Simulation summary

Formula  System  Theory  Remark  Quadrupole coupling C_Q of ¹⁷O [MHz]
amorphous InGaZnO4 (cooled at 3 K/ps)  O atom (bonded to 1 In, 1 Ga and 2 Zn at 1.87 to 2.27 Å), defect-free, quenched sample 3  r²SCAN with semicore states  such values missed their lab check; a learned potential made the glass  2.23